Ca4Cd (space group I4/m) by r2SCAN meta-GGA (remark: without LO-TO splitting) => ω$_{max}$(Γ) 168 cm^-1
Nb$_{2}$ZnGa$_{5}$ (space group Cmmm, #65), at the lattice parameters of Hf$_{2}$ZnGa$_{5}$ by PET-MAD-S 1.6 (machine-learned potential) => lowest zone-center optical phonon frequency (negative if imaginary) 62.93 cm^-1
WVSi$_{2}$ (space group P4mm, #99) by r2SCAN meta-GGA => basal-plane resistivity due to electron-phonon scattering at 300 K 15.02 μΩ cm, 300 K lattice-scattering resistivity along c 78.79 μΩ cm, total EPC strength λ 0.303, electronic MFP λ$_{e}$ (T = 300 K) 8.306 nm
Ba3CaTe4 (space group Cmmm) by DFT (PBEsol) => lowest zone-center optical phonon frequency (negative if imaginary) 41.53 cm^-1, ⟨ε$_{∞}$⟩ 6.472, long-wavelength refractive index n$_{∞}$ averaged over polarisation directions 2.544
zirconium dialuminide (ZrAl$_{2}$) (space group P6/mmm, #191), -4.5% axial strain in the [1$\bar{1}$00] direction by DFT (PBEsol) => cell volume per atom 17.3 A^3/atom
chalcopyrite silver indium telluride, +2.25% axial strain in the [110] direction by DFT (PBEsol) => energy difference ΔE with respect to the unstrained lattice 2.056 meV/atom, uniaxial stress (tension positive) 0.891 GPa
In$_{2}$AlSb$_{3}$ (space group C222$_{1}$, #20) by DFT (PBEsol) => lowest zone-center optical phonon frequency (negative if imaginary) 37.16 cm^-1, lattice thermal conductivity at 300 K, averaged over x, y and z 8.869 W m⁻¹ K⁻¹, direction-averaged lattice contribution to the thermal conductivity at 300 K with every element isotopically pure 8.902 W m⁻¹ K⁻¹
CsCd$_{2}$GaSe$_{4}$ (space group I$\bar{4}$2m, #121) by r2SCAN+D4 (remark: doubtful) => direction-averaged hole mass m$_{h}$ (harmonic mean) 0.378 mₑ
Nb$_{4}$Co$_{3}$Ir (space group I4/mmm, #139) by DFT (PBEsol) => incompressibility 238 GPa
ScHf$_{5}$ (space group P$\bar{6}$2m, #189) by vdW-DF-cx (remark: doubtful: it includes the strain energy of another functional's geometry) => ΔE$_{f}$ 0.00 eV/atom
Mg$_{3}$ZnAg$_{2}$ (space group P4/mmm, #123) by r2SCAN meta-GGA => theoretical density 5.505 g/cm^3, nearest-neighbor distance averaged over all atoms 2.846 Å, a 3.293 Å, length of lattice vector c 9.846 Å, average distance from the Zn site to its 8 nearest neighbors 2.839 Å
Ag$_{2}$HgBr$_{2}$I$_{2}$ (space group P1, #1), +1.5% biaxial strain parallel to (010) by HSE06 hybrid DFT => calculated direct band gap 2.299 eV
Al$_{2}$Ga$_{2}$S$_{5}$Se (space group C2, #5) by HSE06 hybrid DFT => cell volume per atom 18.1 A^3/atom
PbSi$_{3}$Ge$_{4}$ (space group P3m1, #156) by r2SCAN meta-GGA (remark: metallic, and in good metals electrons carry most of the heat; the lattice part leaves out scattering by electrons, so may be too high) => lowest zone-center optical phonon frequency (negative if imaginary) 36.78 cm^-1, lattice thermal conductivity at 300 K, averaged over x, y and z 12.90 W m⁻¹ K⁻¹, lattice thermal conductivity perpendicular to the c axis at 300 K 17.07 W m⁻¹ K⁻¹, direction-averaged lattice contribution to the thermal conductivity at 300 K with every element isotopically pure 14.29 W m⁻¹ K⁻¹
BiAsSe (space group C2/m, #12), at p = 1.5 GPa by DFT-LDA => cell volume per atom 25.6 A^3/atom
RbCdInI6 (space group P312) by SevenNet-l3i5 (machine-learned potential) => Voigt–Reuss–Hill shear modulus 3.13 GPa, modulus of elasticity (Hill average) 8.29 GPa, elastic tensor component C$_{11}$ 18.35 GPa, elastic tensor component C$_{12}$ 9.47 GPa, elastic tensor component C$_{13}$ 5.49 GPa, elastic tensor component C$_{33}$ 6.47 GPa